Simulation summary

HF$_{2}$⁻-mediated In–As bond scission in the InAs model cluster In(OH)$_{2}$(H$_{2}$O)-AsH$_{2}$ in water, 3 additional explicit H₂O, etchant at 1 mol L⁻¹, path starting with binding of the new group at the metal center
functional: r2SCAN-D4/SMD//B3LYP-D4
remark: this method missed its lab check; the change with temperature is unreliable; the metal has fewer neighbors than in many solids, so may react far more easily than its film; the metal may hold too few waters; ωB97M-V's barriers on metals are below measured ones
log10 of the pseudo-first-order Eyring rate constant per bond in s⁻¹ at 80 °C and 1 mol/L etchant: -0.6

aqueous reaction of HF with SiF3–NHSi(OH)3 (a molecular model of silicon nitride) to cleave the Si–N linkage, 3 additional explicit water molecules, 1 M etchant, associative mechanism
functional: r2SCAN-D4/SMD//B3LYP-D4
remark: this method missed its lab check; the change with temperature is unreliable; ωB97M-V's Si-N barriers are far below those from measured etch rates
log10 of the pseudo-first-order Eyring rate constant per bond in s⁻¹ at 80 °C and 1 mol/L etchant: 8.2

aqueous reaction Zn(OH)(H$_{2}$O)$_{2}$-OGa(OH)$_{2}$(H$_{2}$O) + HF (Zn-O scission, cluster model of In, Ga, Zn or Sn oxide, e.g. IGZO, ITO), 3 additional explicit H₂O, etchant at 1 mol L⁻¹, path starting with binding of the new group at the metal center
functional: LC-ωPBE-D3(BJ)/SMD//B3LYP-D4
remark: this method missed its lab check; the change with temperature is unreliable; the metal has fewer neighbors than in many solids, so may react far more easily than its film; the metal may hold too few waters; ωB97M-V's barriers on metals are below measured ones; forms with a further bridge, which can be much lower, were left out
log10 of the pseudo-first-order Eyring rate constant per bond in s⁻¹ at 80 °C and 1 mol/L etchant: 8.6

aqueous cleavage of the B-N bond of B(OH)2-NHBH2 (a cluster model of boron nitride) by HF with H3O⁺, associative route in 1 M pre-associated etchant with 3 extra explicit solvent waters
functional: ωB97M-V/C-PCM//B3LYP-D4
remark: this method missed its lab check; the change with temperature is unreliable
log10(k$_{Eyring}$/s⁻¹) per bond at 80 °C with 1 mol/L pre-associated etchant: 2.0

the aqueous cleavage of the Si-O bond of Si(CH2NH2)(OH)2-OSiH3 (a cluster model of a low-k film or a silane's monolayer) by HF, 3 further explicit waters, etchant at 1 mol/L, associative path
functional: ωB97M-V/C-PCM//B3LYP-D4
remark: this method missed its lab check; the change with temperature is unreliable
log10 of the pseudo-first-order Eyring rate constant per bond in s⁻¹ at 80 °C and 1 mol/L etchant: 5.7

Si–C bond cleavage in the SiC or SiCO cluster model Si(OH)$_{3}$-CH$_{2}$SiH$_{3}$ by HF in aqueous solution, 1 M etchant, +4 explicit H2O, dissociative route
functional: LC-ωPBE-D3(BJ)/SMD//B3LYP-D4
remark: this method missed its lab check; the change with temperature is unreliable
log10 of the pseudo-first-order Eyring rate constant per bond in s⁻¹ at 80 °C and 1 mol/L etchant: -12.3

aqueous-phase scission of the germanium–silicon bond in GeH(SiH$_{3}$)F-SiH$_{3}$ (a molecular model for SiGe) by HF, 3 additional explicit water molecules, 1 M etchant, associative mechanism
functional: LC-ωPBE-D3(BJ)/SMD//B3LYP-D4
remark: this method missed its lab check; the change with temperature is unreliable; ωB97M-V's barriers for Ge and SiGe are far above those from measured etch rates
log10 of the pseudo-first-order Eyring rate constant per bond in s⁻¹ at 80 °C and 1 mol/L etchant: -12.9

the aqueous cleavage of the Si-O bond of Si(OH)2F-OSiH3 (a cluster model of SiO2) by NH2OH (by its O), 3 further explicit waters, etchant at 1 mol/L, associative path
functional: PBE0-D3(BJ)/SMD//B3LYP-D4
remark: this method missed its lab check; the change with temperature is unreliable
log10 of the pseudo-first-order Eyring rate constant per bond in s⁻¹ at 80 °C and 1 mol/L etchant: -0.6

aqueous Ge-H bond hydrolysis in GeH(GeH$_{3}$)(OH)-H (a Ge model cluster), extra explicit H2O: 3, medium: pure water, mechanism: direct with no adduct
functional: r2SCAN-D4/SMD//B3LYP-D4
remark: this method missed its lab check; the change with temperature is unreliable; ωB97M-V's barriers for Ge and SiGe are far above those from measured etch rates
log10 k (Eyring, per bond, k in s⁻¹, 80 °C, pure water): -8.8
log10 k (Eyring, per bond, k in s⁻¹, 160 °C, pure water): -6.3

aqueous oxidation of the Si-H bond of Si(AsH2)(SiH3)(OH)-H (a cluster model of silicon with arsenic) by peracetic acid, one-step oxidation pathway at c$_{etchant}$ = 1 M, model with 3 additional explicit H₂O
functional: ωB97M-V/C-PCM//B3LYP-D4
remark: this method missed its lab check; the change with temperature is unreliable
log10 of the pseudo-first-order Eyring rate constant per bond in s⁻¹ at 80 °C and 1 mol/L etchant: -7.5

the aqueous cleavage of the Si-O bond of Si(OH)2F-OSiH3 (a cluster model of SiO2) by F⁻, 3 further explicit waters, etchant at 1 mol/L, associative path
functional: LC-ωPBE-D3(BJ)/SMD//B3LYP-D4
remark: this method missed its lab check; the change with temperature is unreliable
log10 of the pseudo-first-order Eyring rate constant per bond in s⁻¹ at 80 °C and 1 mol/L etchant: 0.3

the aqueous cleavage of the Si-C bond of SiF3-CH3 (a cluster model of a low-k organosilicate) by F⁻, no further explicit waters, etchant at 1 mol/L, associative path
functional: ωB97M-V/C-PCM//B3LYP-D4
remark: this method missed its lab check; the change with temperature is unreliable; rough, as its top isn't a saddle; B3LYP-D4 and ωB97M-V disagree, so the saddle may be misplaced; with so few waters the separated reactants lie too high, so the etchant seems too reactive
log10 of the pseudo-first-order Eyring rate constant per bond in s⁻¹ at 80 °C and 1 mol/L etchant: -23.5

the aqueous cleavage of the Si-O bond of Si(OH)2F-OSi(OH)3 (a cluster model of SiO2) by NH2O⁻, 3 further explicit waters, etchant at 1 mol/L, associative path
functional: LC-ωPBE-D3(BJ)/SMD//B3LYP-D4
remark: this method missed its lab check; the change with temperature is unreliable
log10 of the pseudo-first-order Eyring rate constant per bond in s⁻¹ at 80 °C and 1 mol/L etchant: 3.6

H$_{3}$O⁺-assisted hydrolysis of Hf(OH)$_{3}$–OHf(OH)$_{3}$ (a cluster mimicking HfO$_{2}$) at the Hf–O bond in water, no further explicit waters, etchant at 1 mol/L, hydrolysis
functional: ωB97M-V/C-PCM//B3LYP-D4
remark: this method missed its lab check; the change with temperature is unreliable; the metal has fewer neighbors than in many solids, so may react far more easily than its film; the metal may hold too few waters; with so few waters the separated reactants lie too high, so the etchant seems too reactive; ωB97M-V's barriers on metals are below measured ones; forms with a further bridge, which can be much lower, were left out
log10 of the pseudo-first-order Eyring rate constant per bond in s⁻¹ at 80 °C and 1 mol/L etchant: -3.2
log10 of the pseudo-first-order Eyring rate constant per bond in s⁻¹ at 160 °C and 1 mol/L etchant: -0.4

oxidation of the Si–C bond in Si(OH)$_{3}$-CH$_{3}$ (a cluster model of a low-k organosilicate dielectric) by aqueous H$_{2}$O$_{2}$, with 3 extra water molecules treated explicitly, 1 mol L⁻¹ etchant, oxidation via a multistep mechanism
functional: LC-ωPBE-D3(BJ)/SMD//B3LYP-D4
remark: this method missed its lab check; the change with temperature is unreliable
log10 of the pseudo-first-order Eyring rate constant per bond in s⁻¹ at 80 °C and 1 mol/L etchant: -18.3

the aqueous cleavage of the Ge-Ge bond of GeH2F-GeH3 (a cluster model of germanium) by OH⁻, 3 further explicit waters, etchant at 1 mol/L, associative path
functional: PBE0-D3(BJ)/SMD//B3LYP-D4
remark: this method missed its lab check; the change with temperature is unreliable; ωB97M-V's barriers for Ge and SiGe are far above those from measured etch rates
log10 of the pseudo-first-order Eyring rate constant per bond in s⁻¹ at 80 °C and 1 mol/L etchant: 0.3

aqueous cleavage of the B-N bond of B(OH)2-NHBH2 (a cluster model of boron nitride) by water, in neat water with 3 additional explicit waters, associative route
functional: DLPNO-CCSD(T)/CBS//B3LYP-D4 plus ωB97M-V/SMD solvation
remark: this method missed its lab check; the change with temperature is unreliable; a lower path may exist
log10 k (Eyring, per bond, k in s⁻¹, 80 °C, pure water): -5.3
log10 k (Eyring, per bond, k in s⁻¹, 160 °C, pure water): -3.4

aqueous SiH$_{3}$-Br + HF reaction (Si-Br cleavage), 3 additional explicit water molecules, 1 M etchant, associative mechanism
functional: PBE0-D3(BJ)/SMD//B3LYP-D4
remark: this method missed its lab check; the change with temperature is unreliable
log10 of the pseudo-first-order Eyring rate constant per bond in s⁻¹ at 80 °C and 1 mol/L etchant: 7.9

aqueous-phase scission by HF of the Ga–O linkage in the [Ga(OH)$_{3}$–OSi(OH)$_{3}$]⁻ cluster representing a silicate of gallium, 3 additional explicit H₂O, etchant at 1 mol L⁻¹, path starting with binding of the new group at the metal center
functional: PBE0-D3(BJ)/SMD//B3LYP-D4
remark: this method missed its lab check; the change with temperature is unreliable; the metal has fewer neighbors than in many solids, so may react far more easily than its film; the metal may hold too few waters; ωB97M-V's barriers on metals are below measured ones; forms with a further bridge, which can be much lower, were left out
log10 of the pseudo-first-order Eyring rate constant per bond in s⁻¹ at 80 °C and 1 mol/L etchant: 4.3

Si–Br bond scission by OH⁻(aq) in the SiH(SiH$_{3}$)$_{2}$–Br cluster representing a halogen-etched Si surface, reactants plus 3 explicit H2O, etchant conc. 1 M, direct non-adduct route
functional: PBE0-D3(BJ)/SMD//B3LYP-D4
remark: this method missed its lab check; the change with temperature is unreliable; rough, as its top isn't a saddle
log10 of the pseudo-first-order Eyring rate constant per bond in s⁻¹ at 80 °C and 1 mol/L etchant: 5.8

OH⁻-mediated Si–N bond scission in the SiCN model cluster Si(OH)$_{3}$-NHCH$_{3}$ in water, 3 additional explicit water molecules, 1 M etchant, associative mechanism
functional: DLPNO-CCSD(T)/CBS//B3LYP-D4 plus ωB97M-V/SMD solvation
remark: this method missed its lab check; the change with temperature is unreliable; ωB97M-V's Si-N barriers are far below those from measured etch rates
log10 of the pseudo-first-order Eyring rate constant per bond in s⁻¹ at 80 °C and 1 mol/L etchant: 4.5

Si-Ge bond breaking by H2O in the water-solvated SiH$_{2}$(OH)-Ge(GeH$_{3}$)$_{3}$ cluster model of SiGe, extra explicit H2O: 3, medium: pure water, mechanism: direct with no adduct
functional: PBE0-D3(BJ)/SMD//B3LYP-D4
remark: this method missed its lab check; the change with temperature is unreliable; ωB97M-V's barriers for Ge and SiGe are far above those from measured etch rates
log10 k (Eyring, per bond, k in s⁻¹, 80 °C, pure water): 1.8
log10 k (Eyring, per bond, k in s⁻¹, 160 °C, pure water): 2.4

the aqueous cleavage of the Si-H bond of Si(SiH3)(OH)2-H (a cluster model of silicon) by HF2⁻, 3 further explicit waters, etchant at 1 mol/L, associative path
functional: LC-ωPBE-D3(BJ)/SMD//B3LYP-D4
remark: this method missed its lab check; the change with temperature is unreliable
log10 of the pseudo-first-order Eyring rate constant per bond in s⁻¹ at 80 °C and 1 mol/L etchant: 3.2

aqueous cleavage of the Ge-O bond of Ge(GeH3)3-OH (a cluster model of germanium) by HF2⁻, 3 additional explicit water molecules, 1 M etchant, associative mechanism
functional: LC-ωPBE-D3(BJ)/SMD//B3LYP-D4
remark: this method missed its lab check; the change with temperature is unreliable
log10 of the pseudo-first-order Eyring rate constant per bond in s⁻¹ at 80 °C and 1 mol/L etchant: 2.9